Computed values

1. Rb3LuF6 (space group C2/m): GGA-PBEsol mean atomic volume 20 Å^3/atom
2. Pd₂CoNiSn₈ (space group I4/mmm): r²SCAN computed energy band gap 0.0 eV